DFT results

crystal & space group & system & theory & remark & result \\
\hline
GaIn2N3 & Cc & - & evGW@r²SCAN & - & median photon energy of the optical transitions 5.841 eV \\
WAl5 & P6322 & Re substituting for W, 1 in 6 & GGA-PBEsol & - & near-Fermi-level density of states (DOS, window half-width ≈ 0.4 eV) 0.202 states/eV per atom \\
C$_3$NH$_5$Br & P-1 & 2D slab, 2 layers & r²SCAN+rVV10 & - & valence band maximum below the vacuum level 7.0 eV \\
Ruddlesden–Popper TiPrNaO$_4$(100) surface & - & 3.7 Å film & PET-OMat-S (machine-learned potential) & - & surface energy σ 0.6 J m⁻² \\
Ti$_2$Hf$_3$Ge$_3$ & P6$_3$/mcm & Bi at the Ge position, 1 in 12 & SevenNet-l3i5 (machine-learned potential) & - & substitution energy 1.6 eV \\
K$_4$H$_2$ClBr & P2/m & - & HSE & - & theoretical largest spacing between adjacent energy levels near the Fermi level 4.633 eV; theoretical HOMO-LUMO energy gap ΔE$_{HL}$ 4.633 eV \\
CuAl2-type NiTa$_2$ & - & Li at the Ni position, 1 in 8 & r²SCAN & - & lattice constant a 6.192 Å; c-axis lattice parameter 4.847 Å; doped-site bond distance d$_{avg}$, averaged over the 10 nearest neighbours 2.606 Å; change in cell volume per atom 0.191 % \\
Sr3Mg4La & P4/mmm & Na substituting for Sr (8-fold site), 1 in 12 & GGA-PBEsol & - & substitution energy 0.6 eV \\
Ca4AsS2Cl & I4/mmm & - & r²SCAN & - & lattice constant a 5.772 Å; c-axis lattice parameter 11.70 Å \\
Ru$_2$LaSrGe$_2$ & P4mm & Zn at the Ge position (site 1 of 2), 1 in 8 & r²SCAN+SOC & doubtful: it includes the strain energy of another functional's geometry & substitution energy 1.4 eV \\
La$_6$C$_2$N(010) surface & C2/m & 7.3 Å film & GGA-PBEsol & - & work function Φ 2.5 eV \\
InSbS & C2/m & Se substituting for S, 1 in 12 & r²SCAN+D3(BJ) & - & lattice constant a 12.31 Å; cell length b 3.992 Å; c-axis lattice parameter 7.872 Å; doped-site bond distance d$_{avg}$, averaged over the 3 nearest neighbours 2.675 Å; change in cell volume per atom 0.500 % \\